DFT results

trigonal Te, neutral interstitial Cu atom, 27-atom cell, μi = μi(pure element) | PBE+D3 (remark: doubtful: it includes the strain energy of another functional's geometry) | defect formation enthalpy ΔHf: 1.1 eV
Sn3SiGe4 [P3m1, trigonal], Sb at the Si position, 1 in every 4 substituted | DFT (PBEsol) | a: 4.258 Å | cell length c: 13.84 Å | average nearest-neighbor distance at the 4-coordinate dopant site: 2.728 Å | change in cell volume per atom: 2.054 %